Calculated properties

* L12 PtPd3 [Pm-3m]: optB86b-vdW density of states N(E) averaged over approximately E_F ± 0.2 eV 1.921 states/eV per atom
* InGa3P3As [R3m]: PET-OMat-S (machine-learned potential) volume 22.9 Å³/atom
* BeCuAgGeTe4 [I-4]: HSE06 formation energy -0.21 eV atom⁻¹
* SnZr3SSe7 [P3m1]: rVV10 C33 40.95 GPa, C44 9.40 GPa, Voigt-Reuss-Hill Poisson ratio ν_VRH 0.256
* LaZnAl [Imm2], (001) plane strained biaxially by -2%: r2SCAN cell parameter a 4.581 Å, b-axis length 7.612 Å, c 7.744 Å, crystal density 5.689 g/cm³, average nearest-neighbour interatomic distance 2.818 Å, shortest Zn nearest-neighbour distance 2.656 Å
* MgCu2SiSe4 [Pmn21], +2.4% strain along [010], no Poisson relaxation: HSE06 computed band-gap energy 2.02 eV
* Au2AgZn [P4/mmm], under 6 GPa pressure: PBEsol lowest zone-center optical phonon frequency (negative if imaginary) 75.33 cm-1
* RuGe2 [C2/m]: r2SCAN cell parameter a 8.999 Å, b-axis length 3.091 Å, c 7.680 Å, crystal density 8.760 g/cm³, average nearest-neighbour interatomic distance 2.490 Å, interaxial angle β in the conventional cell 119.0 degrees